Calculated properties

With LAK on r2SCAN geometries, we obtain for a Zn atom (bonded to 4 O; 3.60 Å from the defect) at interstitial H (charge +1; as a hydroxyl; nearest metals Zn at 2.4 Å, In at 2.5 Å, In at 2.7 Å, In at 2.7 Å and Zn at 3.6 Å) in low-density a-InGaZnO₄ (ρ = 5.24 g/cm³) (remark: such values missed their lab check; a learned potential made the glass) a C_Q (e²qQ/h) of ⁶⁷Zn of -22.3 MHz.

Calculations on a Zn atom (bonded to 5 O; 3.77 Å from the defect) at an O vacancy holding one H (charge -1; as H on metal; the missing O was bonded to 1 Ga and 2 Zn; nearest metals Zn at 1.6 Å, Zn at 1.7 Å, Zn at 2.1 Å, Zn at 2.2 Å and Zn at 3.3 Å) in amorphous phase of In-Ga-Zn-O with 1:1:4 cation stoichiometry with DFT (r2SCAN) (remark: not checked against measurements; a learned potential made the glass; it may ionize in a larger cell; metals trap two of the electrons, and in HSE06 such forms are almost never as stable as charge +1; includes a lasting rearrangement of the glass; without the cell's charged background, about 0.2 eV higher per unit of positive charge; with the core hole its sign may differ) yield an initial-state Zn 1s binding energy relative to the average for zinc in the defect-free film of -0.28 eV and a Zn 1s binding energy shift in the initial-state approximation, relative to the same atom without the defect of 0.01 eV.

With hybrid DFT (HSE06), we obtain for zinc replacing copper (Zn(Cu)) in cuprite (cuprous oxide) (global-minimum configuration found for each charge state) (remark: the supercell may bias an open shell's anisotropy; not checked against measurements) a hydrostatic strain-induced shift in formation energy for charge state q = 0 at ΔV/V = -1.5% of 37 meV, a hydrostatic strain-induced shift in formation energy for charge state q = 0 at ΔV/V = +1.5% of -41 meV, a ΔE_f at -2% biaxial strain in the (001) plane, lowest-energy defect orientation, q = 0 of -10 meV, a ΔE_f at +2% biaxial strain in the (001) plane, lowest-energy defect orientation, q = 0 of -43 meV, a formation enthalpy change of the defect in charge state 0 with uniaxial loading along [110] to -1% strain, preferred orientation of -6 meV and a formation enthalpy change of the defect in charge state 0 with uniaxial loading along [110] to +1% strain, preferred orientation of -12 meV.

With r2SCAN+rVV10, we obtain for the band of the rock of GeH3 bonded to Ge (2 modes per cell) at the reacting site after the step GeH4(g) → GeH3* + H* (at the two atoms of one dimer (bare Si and bare Ge)) on otherwise H-terminated Si(001)-2×1 (lateral cell size 2.4 nm²) (remark: the product may have lower forms) an intensity-weighted centroid of the harmonic frequencies of 461 1/cm and a ν̃_harm with H replaced by ²H of 338 1/cm.

With r2SCAN+rVV10, we obtain for one HCl molecule in amorphous SiCN:H dielectric whose H atomic fraction is 39% (represented by Si₃₆N₂₂C₂₈H₅₄) (static, min.-energy site, 1 cell, d(center–nearest atom) = 2.69 Å in pristine glass, min. contact d(H···H) = 1.48 Å) (remark: the glass is a bond-switching model; for the intact gas, which may also react with the glass) a highest harmonic eigenfrequency of the guest with the glass immobilised of 2450 1/cm, a 2nd highest harmonic frequency from the guest-only partial Hessian of 490 1/cm, a 3rd highest harmonic frequency of the guest (host atoms fixed) of 420 1/cm, a harmonic vibrational frequency of the guest's 4th highest mode with the glass atoms frozen of 100 1/cm, a harmonic vibrational frequency of the guest's 5th highest mode with the glass atoms frozen of 50 1/cm and a harmonic vibrational frequency of the guest's 6th highest mode with the glass atoms frozen of 30 1/cm.

With ωB97M-V//ωB97X-D3(BJ), we obtain for the bimolecular gas-phase addition step NH₃ + WOF₄ → W(NH₂)(OH)F₄ (remark: not checked against measurements) an enthalpy change from reactants to products at 298 K of 5.5 kJ mol⁻¹, a reaction free energy ΔG at 100 °C and 1 bar of 59.2 kJ mol⁻¹, a reaction free energy ΔG at 200 °C and 1 bar of 73.5 kJ mol⁻¹, a reaction free energy ΔG at 300 °C and 1 bar of 87.4 kJ mol⁻¹ and a reaction free energy ΔG at 400 °C and 1 bar of 101.0 kJ mol⁻¹.

Calculations on the gas-phase ion-pair formation e⁻ + SiI(NMe2)3 → SiI(NMe2)2⁺ + NMe2⁻ + e⁻ with r2SCAN-D4//ωB97X-D3(BJ) (remark: not checked against measurements) yield a thermochemical threshold E_th(0 K) of 9.16 eV.

Calculations on Ga adatom on substrate-free graphene with a nanopore of four missing atoms (one C and its three nearest neighbours) (where the atom settles on the sheet) with r2SCAN+rVV10 yield a net Bader charge of Ga of 0.59 e, a μ_Ga (Hirshfeld) of 0.00 μ_B, a spin moment of the whole cell (N↑ − N↓) of 0 μ_B and a minimum Ga–C distance of 2.41 angstrom.